LDA predicts that Cd3Li (111) (Pm-3m, #221) has a work function of 4.3 eV.
r²SCAN predicts that BiNb7 (001) (P4/nmm, #129) has a work function of 4.1 eV.
r²SCAN+rVV10 predicts that TlGe2Te3 (2-1-12) (P-31m, #162) has a work function of 4.7 eV.
r²SCAN predicts that NiTbSi2 (111) (Cmcm, #63) (spin-unpolarized) has a work function of 4.2 eV.
r²SCAN predicts that the (130) surface of LaPtGe2 (Immm) has a work function of 3.6 eV.
r²SCAN predicts that BeRe2B2 (100) (P4/mbm, #127) has a work function of 4.8 eV.
r²SCAN gives the (30-32) surface of Ti3BeB5 (P-62m) a work function of 4.3 eV.
r²SCAN predicts that the (10-10) surface of Sc3Si5 (P-62m) has a work function of 4.4 eV.
r²SCAN gives FeTe2 (211) (Pa-3, #205) a work function of 5.0 eV.
PBEsol predicts that the (120) surface of Ir4Ga5P (Pna21) has a work function of 4.5 eV.
r²SCAN+rVV10 gives Bi2Y9Te8 (0001) (R-3m, #166) a work function of 4.9 eV.
r²SCAN predicts that CuMg4Y (110) (Cmmm, #65) has a work function of 3.5 eV.
r²SCAN gives Sc3Se4 (0001) (R-3m, #166) a work function of 5.2 eV.
r²SCAN gives In8CuO8 (111) (Fm-3m, #225) a work function of 3.9 eV.
r²SCAN predicts that Os3Ru (10-10) (P6_3/mmc, #194) has a work function of 4.9 eV.
PBEsol predicts that the (111) surface of Nb3W (Fm-3m) has a work function of 3.9 eV.
r²SCAN gives the (310) surface of Pt2TiO6 (Pnn2) a work function of 6.7 eV.
r²SCAN predicts that ReMg2C2 (010) (Pnma, #62) has a work function of 4.2 eV.
r²SCAN gives the (112) surface of Fe2CoAl (Immm) a work function of 4.7 eV.
r²SCAN predicts that Li2Si (100) (Pnma, #62) has a work function of 3.0 eV.
r²SCAN+rVV10 gives the (113) surface of Hf2Si3 (Pmmn) a work function of 4.0 eV.
r²SCAN predicts that In2Y7CN4 (10-12) (P-3m1, #164) has a work function of 2.9 eV.
r²SCAN gives D03 CoFe3 (210) a work function of 4.2 eV.
r²SCAN predicts that the (210) surface of NdMnB4 (Pbam) has a work function of 3.6 eV.
r²SCAN predicts that ZrScN2 (110) (P4/mmm, #123) has a work function of 2.0 eV.
r²SCAN gives Sc5As2Te4 (11-1) (P2/m, #10) a work function of 4.4 eV.
r²SCAN+rVV10 predicts that BiInCsSb3 (013) (Pnma, #62) has a work function of 3.6 eV.
r²SCAN+rVV10 predicts that the (110) surface of Ba2ZnTaO6 (Fm-3m) has a work function of 6.1 eV.
r²SCAN predicts that AlBeB (110) (F-43m, #216) has a work function of 4.4 eV.
PBEsol gives the (221) surface of BeAl3 (Pm-3m) a work function of 4.1 eV.
r²SCAN gives Ti6SiC4 (130) (Cmcm, #63) a work function of 4.1 eV.
r²SCAN gives Mn2Li2N3 (20-1) (C2/m, #12) a work function of 2.9 eV.